- a-InGaZnO4 (low density, 5.53 g/cc), 10 O atoms (those within 4 Å of the defect) at an O vacancy holding one H (charge +1; as H on metal; the missing O was bonded to 1 In, 2 Ga and 1 Zn; nearest metals Ga at 1.7 Å, In at 2.5 Å, Ga at 2.6 Å, Zn at 2.7 Å and Ga at 3.4 Å): r2SCAN (remark: not checked against measurements; a learned potential made the glass; without the cell's charged background, about 0.2 eV higher per unit of positive charge) mean initial-state ΔEB(O 1s) relative to the same atoms with no defect -0.17 eV